DFT results

We ran GW (G0W0@PBEsol) on ReO3-type O3W (+1.5% equibiaxial strain in (001)) and found that its calculated smallest direct gap is 2.082 eV. Experiment gives unstrained O3W (P21/c) a smallest direct gap of 3.5 eV (direct optical gap, photoelectrochemical). We ran PET-OMat-S (machine-learned potential) on the potassium titanium fluoride K2TiF6 in P-3m1 ([11-20]–[1-100] shear strain: +4.5%) and found that its strain-induced change in total energy is 1.753 meV/atom and its shear stress is 0.787 GPa. We ran PBE+D3(BJ) on Pt3Se4Te2 in P-3m1 (+1.5% equibiaxial strain in (0001)) (remark: doubtful: the k-mesh, or the interpolation on it, may be too coarse) and found that its D(E) averaged from about 0.2 eV below to about 0.2 eV above E_F is 0.303 states/eV per atom. We ran PBEsol on Sr2GaTaO6 in Fm-3m (+1% biaxial strain in the (110) plane) and found that its min. optical phonon freq. at Γ (imag. as negative) is -112.4 1/cm, its average high-frequency dielectric constant is 4.549 and its static refractive index n(0) averaged over directions is 2.133.